First-principles data

We ran HSE06 with spin–orbit coupling on Ba4As2S in I-42d and found that its undoped Seebeck coefficient with scattering by density of states (900 K) is -649 μV/K.
When SnZnAg$_2$TeS$_3$ in Cm (T/K = 300) is calculated with r²SCAN+rVV10, the cubic forces at classical thermal displacements percent of harmonic is 23, the four phonon percent of heat carrying phonons scattering is 36 and the tunnelling percent of conductivity is 16.